Calculated properties

Q: What does r2SCAN+rVV10//rev-vdW-DF2 give for C/NiSi(111) adlayer system with atomic C on the mixed Ni/Si termination (1.16 nm² surface supercell) (remark: not checked against measurements; the surface itself rearranges)?
A: The ΔE_f per adsorbate at 6.9 nm^-2 vs. CH4(g) and H2(g), mean is 2.12 eV, the ΔE_f per adsorbate at 8.6 nm^-2 vs. CH4(g) and H2(g), mean is 2.15 eV, the ΔE_f per adsorbate at 9.5 nm^-2 vs. CH4(g) and H2(g), mean is 2.23 eV and the ΔE_f per adsorbate at 10.4 nm^-2 vs. CH4(g) and H2(g), mean is 2.29 eV.

Task: estimate the PBEsol + defect scattering theory result for a germanium substitutional on nickel in dinickel silicide in Pnma, no. 62 (Ni (4c), 1NN: Si, 2.29 Å) (remark: not checked against measurements).
Answer: Tr(Δρ_0)/(3c) (c → 0) 19.5 μΩ cm per at.%

Task: estimate the LC-ωPBE-D3(BJ)/SMD//B3LYP-D4 result for the aqueous oxidation of the Si-Si bond of Si(GeH3)(SiH3)(OH)-SiH3 (a cluster model of SiGe) by HO2⁻ (stepwise oxidative pathway, 1 M etchant, 3 added explicit waters) (remark: this method missed its lab check).
Answer: reactant-complex free energy at 25 °C, referenced to the free reactants -15.7 kJ mol⁻¹, Gibbs energy of activation Δ‡G for TS1 measured from the isolated reactants (formation of the Si-O bond, 25 °C) 25.6 kJ mol⁻¹, ΔG_IM relative to the sum of the isolated reactants (adduct intermediate, T = 25 °C) 12.1 kJ mol⁻¹, Gibbs free energy change from the separate reactants to transition state 2 (Si–O bond formation, Si–Si and O–O bond rupture, H transfer) at 25 °C 38.5 kJ mol⁻¹ and G_rel of the product complex (25 °C, reference: infinitely separated reactants) -523.1 kJ mol⁻¹

Task: estimate the r2SCAN+rVV10 result for the band of the Sn-O stretch of OH bonded to Sn (mixed with the torsion of OH bonded to Sn; 6 modes per cell) on hydroxylated rutile SnO2(110), with 4.7 terminal OH and 4.7 bridging OH per nm² (1.3 nm² supercell) (remark: not checked against measurements).
Answer: IR band intensity per simulation cell (electric field along the surface normal) 150 km/mol

Task: estimate the transition-state theory on HSE06-D3(BJ)//r2SCAN+rVV10 result for the reaction O-[C3H9Si]* + MoO2Cl2 → O-MoOCl2(O[C3H9Si])* at a full inhibitor layer of (dimethylamino)trimethylsilane (bound by SiMe3(NMe2) + H* → SiC3H9* + C2H7N; 2.8 per nm²) on amorphous SiO2 with 4.1 OH per nm² (1.45 nm² cell, gas at 10 Pa) (remark: not checked against measurements; an unconfirmed saddle; one patch of a glass that a learned potential made; the slab has a lower form; with estimated vibrations).
Answer: decadic logarithm of the rate coefficient in s⁻¹ for reaction out of the adsorbed state at 400 °C 0.0

Task: estimate the harmonic transition-state theory on RPBE//rev-vdW-DF2 result for BHI2(ads) → BI2(ads) + H(ads) on the Cu(111) surface (remark: only an estimate, as no saddle converged; the reactant is unbound in this method, so this means little).
Answer: lg(k_fwd/s⁻¹) at 200 °C 11.8, lg(k_fwd/s⁻¹) at 300 °C 12.0 and lg(k_fwd/s⁻¹) at 400 °C 12.1

Task: estimate the DFT-r2SCAN result for a Zn atom (bonded to 4 O at 1.88 to 2.12 Å) in non-crystalline In-Zn oxide of metal composition In:Zn = 1:5 (defect-free, melt-quenched sample 1) (remark: such values missed their lab check; a learned potential made the glass).
Answer: ⁶⁷Zn quadrupolar coupling constant C_Q 30.2 MHz and asymmetry parameter η of the electric field gradient tensor 0.47

Q: What does PBE0-D3(BJ)//ωB97X-D3(BJ) give for gaseous MoOBr3⁻ (triplet, anion of: tribromooxomolybdenum) (remark: the singlet is spin-contaminated, so the true gap is probably about twice this)?
A: The E_el(S = 0) − E_el(S = 1) is 0.27 eV.

Task: estimate the r2SCAN molecular dynamics result for the recoil ejection of Br from the surface of silicon (100) (clean p(2×2) asymmetric-dimer starting surface, HBr uptake 1.7 nm⁻²) (1.18 nm² slab at 0 K, outermost Br with 1 bond to substrate Si, launched at 5.03 eV along the outward normal, single run).
Answer: site-projected magnetic moment of the Br (atomic spheres) at 16.19 fs 0.00 μB, site-projected magnetic moment of the Br (atomic spheres) at 31.59 fs 0.00 μB, site-projected magnetic moment of the Br (atomic spheres) at 51.39 fs 0.00 μB, site-projected magnetic moment of the Br (atomic spheres) at 77.79 fs 0.00 μB, site-projected magnetic moment of the Br (atomic spheres) at 106.39 fs 0.38 μB and site-projected magnetic moment of the Br (atomic spheres) at 141.59 fs 0.41 μB

Q: What does PBEsol ΔSCF on HSE06 geometries give for an O atom (bonded to 3 Al at 1.81 to 1.90 Å; 5.2 Å into the amorphous Al2O3 from the interface) in a stack of Ga-terminated GaAs(001)/Al2O3 heterostructure (remark: atoms' shifts narrowly missed their lab check; one small model of the interface)?
A: The O 1s chemical shift from the average binding energy in the bulk-like region of the amorphous Al2O3 is -0.50 eV, the initial-state contribution to the O 1s core-level shift relative to the mean line inside the amorphous Al2O3 is -0.38 eV and the screening contribution to the O 1s binding energy shift relative to the average in the amorphous Al2O3 interior is -0.12 eV.

Q: What does r2SCAN+rVV10 give for a single Os adatom on Os(0001)?
A: The nearest-neighbour distance to Os at the preferred adsorption site is 2.38 angstrom, the vertical adatom height in the most favourable adsorption site, referenced to the clean surface's outermost atom is 1.73 angstrom, the Bader charge at the lowest-energy site is -0.15 e, the adatom spin moment magnitude (Hirshfeld) at the preferred adsorption site is 0.00 μB and the ΔE(hcp − fcc) is -0.398 eV.

Q: What does DFT-HSE06 give for Sc3SnB in Pm-3m (r2SCAN structure)?
A: The ballistic-limit conductance per cross-sectional area, current crossing the (001) plane is 0.0964 ×10¹⁵ S/m², the ballistic-limit conductance per cross-sectional area, current crossing the (110) plane is 0.0950 ×10¹⁵ S/m² and the ballistic-limit conductance per cross-sectional area, current crossing the (111) plane is 0.0982 ×10¹⁵ S/m².

Q: What does HSE06 on r2SCAN geometries give for an O atom (neighbours Ga at 1.84 Å (which has 3 O), Zn at 1.95 Å (4 O), Zn at 2.09 Å (4 O), In at 2.56 Å (6 O); 3.19 Å from the defect) at an O vacancy (charge +1; the missing O was bonded to 1 Ga and 2 Zn; nearest metals Ga at 1.7 Å, Zn at 2.1 Å, Zn at 2.4 Å, Ga at 3.2 Å and Ga at 3.4 Å) in am-InGaZnO4 (remark: not checked against measurements; a learned potential made the glass; it may ionize in a larger cell; this form is never the stable one in HSE06)?
A: The ¹⁷O Fermi contact term is -55.0 MHz, the ¹⁷O hyperfine principal value (smallest in magnitude) is -43.7 MHz, the intermediate-magnitude principal value of the ¹⁷O hyperfine tensor is -44.5 MHz and the ¹⁷O hyperfine principal value (largest in magnitude) is -76.9 MHz.

Q: What does r2SCAN ΔSCF on r2SCAN+rVV10 geometries give for an Al atom (in CH3Al; bonded to C, and to 3 Ir of the surface) of reacted AlHMe2 (split into CH3Al (on Ir), H (on Ir) and CH3 (on Ir)) on clean Ir(111) (0.98 nm⁻² coverage) (remark: not checked against measurements; other products may be lower)?
A: The core-level Al 2p3/2 binding-energy shift (relative to Al bonded to H and 2 C in gaseous AlHMe2, after adding the adsorbate-free surface's work function) is -1.90 eV, the initial-state part of the Al 2p3/2 shift (relative to Al bonded to H and 2 C in gaseous AlHMe2, after adding the adsorbate-free surface's work function) is 1.47 eV and the final-state (screening) part of the Al 2p3/2 shift (relative to Al bonded to H and 2 C in gaseous AlHMe2, after adding the adsorbate-free surface's work function) is -3.37 eV.

Task: estimate the ωB97M-V/SMD//B3LYP-D4 result for Si-Sn bond oxidation in an aqueous medium with HO2⁻ as the oxidant (SiGeSn represented by a SiF3-SnH3 cluster) (stepwise oxidative pathway, 1 M etchant, 3 added explicit waters) (remark: this method missed its lab check; B3LYP-D4 and ωB97M-V disagree, so the saddle may be misplaced).
Answer: ΔE‡_elec(gas) contribution to ΔG‡ (25 °C) 79.3 kJ mol⁻¹, implicit solvation term in ΔG‡ (25 °C) -22.6 kJ mol⁻¹, zero-point component ΔE_ZPE of the Gibbs activation energy at 25 °C -9.0 kJ mol⁻¹, finite-temperature enthalpy correction to the Gibbs free energy barrier (without ZPVE) at 25 °C 4.7 kJ mol⁻¹ and entropic barrier −TΔS‡ at 25 °C -8.0 kJ mol⁻¹

Q: What does r2SCAN+rVV10 give for a single Cu adatom on the Mo(110) surface whose outermost layer is one-quarter W (remark: this method missed its lab check on metal adatoms; the added element's arrangement is assumed)?
A: The adsorption energy relative to the free atom (negative = bound) is -3.823 eV.

Q: What does RPBE give for aluminum nitride in P63mc, no. 186 (WZ, (10-11)[-12-10] shear loading, other σ_ij = 0)?
A: The τ_true at shear strain γ = 1.4% is 1.66 GPa, the τ_true at shear strain γ = 3.5% is 4.14 GPa, the τ_true at shear strain γ = 7% is 8.09 GPa, the τ_true at shear strain γ = 10.5% is 11.7 GPa, the τ_true at shear strain γ = 14% is 14.9 GPa and the τ_true at shear strain γ = 17.5% is 17.6 GPa.

Q: What does rev-vdW-DF2 give for ring cleavage of surface-bound cyclo[CH(O)CHCHCHCH] to give the open-chain species CHCHCHCHCHO* on Ru(0001) (remark: not checked against measurements)?
A: The Δ_rE for separately adsorbed species is -0.54 eV.

Task: estimate the r2SCAN-D4//ωB97X-D3(BJ) result for the gas-phase dissociative electron attachment e⁻ + CMe4 → CH2tBu⁻ + H (parent molecule: neopentane) (remark: not checked against measurements).
Answer: thermochemical onset at 0 K 4.17 eV

Task: estimate the HSE06 on r2SCAN geometries result for an O atom (neighbours Ga at 1.83 Å (which has 4 O), Ga at 1.87 Å (3 O), Ga at 1.92 Å (4 O); 3.03 Å from the defect) at an O vacancy (charge +1; the missing O was bonded to 2 In and 2 Ga; nearest metals Ga at 1.8 Å, In at 2.1 Å, In at 2.2 Å, Ga at 2.5 Å and Ga at 3.8 Å) in non-crystalline In-Ga oxide of metal composition In:Ga = 1:2 (remark: a learned potential made the glass; this form is never the stable one in HSE06).
Answer: integrated s spin density within the atom's PAW sphere 0.005 electrons and p-orbital spin population in the atom's PAW sphere 0.070 electrons

Task: estimate the r2SCAN+rVV10 result for a Hf atom (in C8H25HfN4; bonded to 4 N, and to 2 O of the surface) of reacted Hf(NMe2)4 (turned into C8H25HfN4 (with H from the slab, on O and Ti)) on hydroxylated anatase TiO2(001), with 4.7 terminal OH per nm² (coverage 0.78 per nm²) (remark: the real surface's full reconstruction is left out; other products may be lower).
Answer: length of the shortest hafnium–nitrogen bond 2.02 angstrom, longest Hf–N bond length 2.50 angstrom, shortest Hf–O_surf bond distance 2.19 angstrom, length of the longest bond from hafnium to surface oxygen 2.23 angstrom and perpendicular height above the outermost heavy atom of the adsorbate-free substrate 1.2 angstrom

Q: What does PW6B95-D3(BJ)//ωB97X-D3(BJ) (ωB97X-V for some structures) give for the reactant complex of the gas-phase oxidative addition Ru(PhEt) + CH3OH → RuH(CH3O)(PhEt) (triplet; PhEt: ethylbenzene) (remark: not checked against measurements)?
A: The enthalpy relative to the separated reactants at 298 K is -54.5 kJ mol⁻¹.

Q: What does B2GP-PLYP-D3(BJ)//ωB97X-D3(BJ) give for gaseous AlH2Cl (name: chlorodihydridoaluminium)?
A: The IE_v is 11.17 eV and the ionization energy (adiabatic) is 10.63 eV.

Q: What does DFT-r2SCAN give for a copper substitutional on zirconium in monoclinic zirconium oxide (in the q = -3 charge state)?
A: The net atomic charge from Bader analysis for one O atom 1.9 Å from the center of the defect is -1.25 e, the partial charge q from Bader analysis of one O atom 2.0 Å away from the defect center, the lower in signed value of 2 types there is -1.32 e, the net Bader charge of one oxygen atom located 2.0 Å from the center of the defect, for the higher-valued of 2 kinds of site there is -1.26 e, the net atomic charge from Bader analysis for one O atom 2.5 Å from the center of the defect is -1.33 e, the partial charge q from Bader analysis of one O atom 2.9 Å away from the defect center, the lower in signed value of 2 types there is -1.30 e and the net Bader charge of one oxygen atom located 2.9 Å from the center of the defect, for the higher-valued of 2 kinds of site there is -1.24 e.

Q: What does ωB97M-V//ωB97X-D3(BJ) give for the gas-phase dissociative ionization e⁻ + ZnEt(SMe) → ZnEt⁺ + SMe + 2 e⁻ (remark: not checked against measurements)?
A: The thermochemical onset at 0 K is 10.30 eV.

Task: estimate the HSE06 on r2SCAN geometries result for an O atom (bonded to 1 In, 1 Ga and 2 Zn; to 3 In and 1 Ga without the defect; 3.79 Å from the defect) at an O vacancy holding one H (charge -1; as H on metal; the missing O was bonded to 3 In and 1 Zn; nearest metals In at 2.0 Å, In at 2.1 Å, Zn at 2.3 Å, In at 2.5 Å and Zn at 3.3 Å) in amorphous In-Ga-Zn oxide (In:Ga:Zn = 2:1:1) (remark: such values missed their lab check; a learned potential made the glass; it may ionize in a larger cell; metals trap two of the electrons, and in HSE06 such forms are almost never as stable as charge +1; includes a lasting rearrangement of the glass).
Answer: nuclear quadrupole coupling constant C_Q of ¹⁷O 2.78 MHz

Q: What does LAK on r2SCAN geometries give for a Zn atom (bonded to 5 O; 2.26 Å from the defect) at interstitial H (charge +1; as a hydroxyl; nearest metals Zn at 2.3 Å, Zn at 2.4 Å, Zn at 2.4 Å, In at 2.5 Å and Ga at 3.0 Å) in non-crystalline In–Ga–Zn oxide with [In]:[Ga]:[Zn] = 4:2:3 (remark: such values missed their lab check; a learned potential made the glass)?
A: The ⁶⁷Zn quadrupolar coupling constant C_Q is 10.2 MHz.

Q: What does harmonic transition-state theory on r2SCAN+rVV10//rev-vdW-DF2 give for the reaction SiH2F* → SiHF* + H* on Mo/Si-terminated tetragonal MoSi2(110) (remark: the same calculation in rev-vdW-DF2 missed its lab check on barriers)?
A: The lg(k_fwd/s⁻¹) at 200 °C is 10.0, the lg(k_fwd/s⁻¹) at 300 °C is 10.6, the lg(k_fwd/s⁻¹) at 400 °C is 11.0 and the log10 of the reverse rate coefficient in s⁻¹ per surface site at 300 °C, for unit coverages of the reacting species is 8.6.

Task: estimate the ωB97M-V without VV10//ωB97X-D3(BJ) result for gaseous ZrCl(NMe2)2 (name: chlorobis(dimethylamido)zirconium) (remark: not checked against measurements).
Answer: isotropic static electronic polarizability 20.6 Å3

Q: What does RPBE//rev-vdW-DF2 give for ScBr(ads) → Sc(ads) + Br(ads) on mixed Al/Sc-terminated Al3Sc(111)?
A: The energy barrier for the surface reaction from the adsorbed initial state is 1.06 eV.

Task: estimate the RPBE//rev-vdW-DF2 result for the surface reaction AlI(ads) + H(ads) → Al(ads) + HI(ads) on Al/Ni-terminated NiAl(110) (remark: this method puts whole depositions too far uphill).
Answer: Δ_rE for separately adsorbed species 2.19 eV

Task: estimate the rev-vdW-DF2//r2SCAN+rVV10 result for the reaction HfCl3* + F* + SiCl4(g) → HfCl4* + SiFCl3(g) at the added Hf atom (originally bonded to 6 F) on HfF4(100) slab with one more HfF4 unit (surface unit cell of 1.52 nm²) (remark: not checked against measurements; a state may be metastable).
Answer: energy change on ligand uptake -0.14 eV